DFT results

We ran PBEsol on Ga7Te10 in R32 (under 8 GPa pressure) and found that its hole eff. mass (directional harmonic avg.) is 0.843 m0.

When a sheet of NbSe2 (+2.4% biaxial strain in its plane) is calculated with PBE (remark: without LO-TO splitting), the top zone-centre optical mode is 268 cm⁻¹.